[HISS] Al₈RuOs₂Fe (space group Pm) (remark: doubtful: it includes the strain energy of another functional's geometry): mixing energy relative to OsRuAl₄ and FeOsAl₄ in the Pmc21 structure = -18.14 meV per atom